Calculated properties

| compound | space group | functional | remark | ω_TO(Γ) [1/cm] |
|---|---|---|---|---|
| manganese bismuth telluride | R-3m | revPBE+D3 | D3 may have made this false; the highest polar mode's | 156 |